| Crystal | Space group | Case | Theory | Remark | Energy of defect formation with the Fermi level at the gap centre [eV] | Favoured charge state with the Fermi energy at the middle of the band gap [e] |
|---|---|---|---|---|---|---|
| β-Si3N4 | P6_3/m | point defect Na(Si), atoms exchanged with reservoirs of the pure elements | r²SCAN with HSE06 band edges | not converged with the cell's size; an unsure finite-size correction; not checked against measurements | 6.20 | -3 |